Simulation summary

RuIrCo$_2$Zn$_{12}$ in Fmm2, #42; BEEF-vdW; density of states within about 0.4 eV of the Fermi level: 0.444 states/eV per atom
Ti$_6$Si$_2$CF$_6$ in P$\bar{3}$1m, #162; rev-vdW-DF2 (remark: doubtful: the cell and its end members may not have kept one structure); energy of mixing from Ti2CF2 and Ti2SiF2 in the P-3m1 structure: 124.2 meV/atom
Pt$_3$SSe$_3$Te$_2$ in Cm, #8; SG4 (remark: doubtful: it includes the strain energy of another functional's geometry); formation energy: -0.38 eV/atom
SrScPd$_2$Al in I$\bar{4}$m2, #119, neutral Sr interstitial ($\mathrm{Sr_{i}}$), 25-atom cell; r2SCAN meta-GGA; largest shift of a host atom: 1.056 Å
ordered Mg$_{0.2}$Zn$_{0.8}$Rh in P4/mmm, #123; HISS; density of states within about 0.2 eV of the Fermi level: 0.327 states/eV per atom
NbSeSI$_2$ in P$\bar{1}$, #2, 2D sheet, 1 layer; r²SCAN+D3(BJ); electron affinity: 3.81 eV
Mg$_2$PtGaO$_6$ in R3, #146, neutral Pt-site vacancy ($\mathrm{V_{Pt}}$), 40-atom cell; GGA-PBEsol; density of states within about 0.4 eV of the Fermi level: 0.463 states/eV per atom
TiCo2Al, (100) film, about 9 Å thick (on the ordered crystal's own axes), with Mg for the outermost Al; GGA-PBEsol; mean distance to the nearest neighbour: 2.413 Å; height between the outermost atoms: 8.779 Å; distance from a replaced site to the nearest atom of the rest of the film: 2.714 Å
BaAg2SiSe2Te2 in C2; r²SCAN+rVV10+SOC; mean electron effective mass: 0.45 m_e
TiVGe in I4/mmm, #139; GGA-PBEsol; formation energy: -0.63 eV/atom
Ti$_2$CoNi$_2$Si$_4$ in P3m1, #156, neutral Ni antisite on the Co site ($\mathrm{Ni_{Co}}$), 36-atom cell, from the pure elements; HSE06 hybrid DFT (remark: doubtful: it includes the strain energy of another functional's geometry); formation energy: -0.69 eV
KAgCdSe$_2$ in P$\bar{1}$, #2, Bi atom occupying a Se lattice site ($\mathrm{Bi_{Se}}$), 1 in 12; SOGGA11; net spin moment of the cell: 0.999 μB; largest spin moment on one atom: 0.227 μB
FeNi$_3$ in Fmmm, #69; HISS; calculated band gap: 0.00 eV
Mg2ZnO3 in Cmmm, (010) surface, 6.4 Å film; r2SCAN meta-GGA; ionization energy: 4.52 eV
ordered Sr$_{0.25}$Ca$_{0.75}$Cu(11$\bar{2}$0) surface in P3m1, #156, 4.2 Å film; GGA-PBEsol (remark: doubtful); work function: 3.06 eV
Ag$_2$HgSiSeTe$_3$(010) surface in Cm, #8, 13.1 Å film; HISS; ionization energy: 6.11 eV
SnSSe in P6$_3$mc, #186, Sb atom occupying a S lattice site ($\mathrm{Sb_{S}}$), 1 in 8; r2SCAN meta-GGA (remark: doubtful: it includes the strain energy of another functional's geometry); substitution energy: 1.99 eV
MoSi$_5$C$_6$ in P3m1, #156, Sb atom occupying a Si lattice site ($\mathrm{Sb_{Si}}$) (site 4 of 5), 1 in 20; GGA-PBEsol; substitution energy: 3.76 eV
W3Mo in C2/m, neutral Mo vacancy, 32-atom cell; HSE03; density of states within about 0.4 eV of the Fermi level: 0.414 states/eV per atom
Pb$_5$SnS$_6$ in C2/m, #12; r2SCAN meta-GGA; calculated smallest direct gap: 0.410 eV
Mn$_4$FeGe$_3$ in P$\bar{3}$1m, #162, neutral Fe-site vacancy ($\mathrm{V_{Fe}}$), 32-atom cell, from the pure elements; MACE-MPA-0 (machine-learned potential); formation energy: 0.66 eV
triiron tetraoxide in Cmcm, #63, Si atom occupying a Fe lattice site ($\mathrm{Si_{Fe}}$) (site 1 of 2), 1 in 18; GGA-PBEsol (remark: not the ground state; doubtful: the cells may be in different spin or electronic states, so their differences needn't come from the stated change); net spin moment of the cell: 65.79 μB; largest spin moment on one atom: 3.658 μB
rock-salt chromium(III) nitride, Ga atom occupying a Cr lattice site ($\mathrm{Ga_{Cr}}$), 1 in 16; GGA-PBEsol (remark: not the ground state; doubtful: the k-mesh, or the interpolation on it, may be too coarse); change in volume per atom: 1.104 %
Mg5NiZn4 in P4/mmm, (110) surface, 4.5 Å film; WC; calculated band gap: 0.00 eV
Mn8Co in I4/mmm; GGA-PBEsol (remark: not the ground state; doubtful); lattice constant a: 7.327 Å; lattice constant c: 3.449 Å; density: 8.939 g/cm³; mean distance to the nearest neighbour: 2.422 Å; shortest distance between two atoms: 2.421 Å
V$_5$Ga$_3$ in I$\bar{4}$m2, #119; PET-OMAD-S (machine-learned potential); elastic constant C44: 67.85 GPa; Poisson's ratio (Hill average): 0.398
Ti$_2$CrAg in P4/mmm, #123, Fe atom occupying a Cr lattice site ($\mathrm{Fe_{Cr}}$), 25% Fe; r2SCAN meta-GGA; density of states within about 0.4 eV of the Fermi level: 0.889 states/eV per atom
In$_3$Al$_2$NP$_4$(010) surface in Cm, #8, 3.9 Å film; GGA-PBEsol; electron affinity: 3.67 eV
ZrRhAs in P-62m, (10-10) surface, 17.2 Å film; r2SCAN meta-GGA (remark: doubtful: the cell's symmetry or starting geometry may have kept it from a lower structure); surface energy: 1.99 J/m2
cubic Na3PSe4 in I-43m, S substituting for Se, 1 in 16; r²SCAN+D3(BJ); substitution energy: -0.41 eV
SrPdAl$_3$(100) surface in I4mm, #107, 10.8 Å film; mBEEF; work function: 3.86 eV
Ti4AuIn3 in P4/mmm, Zn substituting for In (site 2 of 2), 1 in 12; GGA-PBEsol; density of states within about 0.4 eV of the Fermi level: 0.959 states/eV per atom